Simulation summary

compound  case  functional  remark  result
an N vacancy near the interface of Si3N4 on the polar faces of GaN  5.3 Å into the amorphous Si3N4 from interface 2, the N face, (000-1), of GaN against Si3N4, at a site bonded to 3 Si, Fermi level at the VBM of GaN, against N2 molecules  hybrid DFT (HSE06)  one site in one model; includes a wider rearrangement of the stack; not converged with the cell's size; not checked against measurements  E_f (q = +3) -2.37 eV
CH3N(CH3)CH2C/NiAl(110) with mixed Al/Ni termination  -  rev-vdW-DF2  this method missed its lab check  formation energy relative to CH4(g), NH3(g) and H2(g) 3.73 eV
O adatom on Rh(111) precovered with 4.0 CHC per nm²  1.01 nm² cell  optB88-vdW//rev-vdW-DF2  the same calculation in rev-vdW-DF2 missed its lab check on clean surfaces; the surface itself rearranges  formation energy ΔEf with respect to gaseous H2O and H2 0.37 eV; adsorption energy penalty vs. the clean surface (positive = weaker binding) 0.21 eV
Zn(C2H5) on Co(0001)  -  r2SCAN+rVV10//rev-vdW-DF2  the same calculation in rev-vdW-DF2 missed its lab check  formation energy relative to Zn(s), CH4(g) and H2(g) 0.95 eV